Simulation summary

With r2SCAN, we obtain for Sn_P in zinc-blende BP (F4̄3m, cubic) (defect charge of -1) a d(Sn–B) for the 4 closest B atoms of 2.17 Å and a k_stretch(Sn–B) for the 4 nearest B atoms of 10.6 eV/Å².